{"compound": "tetragonal CuCd2GaTe4", "space_group": "No. 121", "system": "temperature: 300, doping: 20", "method": "r2SCAN's bands with HSE06's correction to the gap (with spin-orbit coupling)", "calculated band gap with spin-orbit coupling, negative for an overlap [eV]": 1.08}
{"compound": "FeSi-type ruthenium monosilicide", "system": "temperature: 300, doping: 20", "method": "r2SCAN", "calculated band gap with spin-orbit coupling, negative for an overlap [eV]": 0.22}